r2SCAN+rVV10 gives a surface Zn atom (bonded to 3 F and O, and to Cl of the adsorbate; 1.4 Å below the adsorbate-free surface's top heavy atom) beside reacted AlCl3 (split into AlCl2 (on F and O) and Cl (on Zn)) on fluorinated wurtzite-phase ZnO(10-10) carrying 11.9 F/nm² (surface concentration Γ = 0.75 nm⁻²) (remark: the surface is metastable, as it has a lower form; other products may be lower) a smallest bonded Zn–F distance of 1.93 Å, a longest Zn-F bond distance of 2.09 Å, a r(Zn-O) of 2.03 Å and a distance from surface Zn to the bonded Cl atom of the adsorbate of 2.29 Å.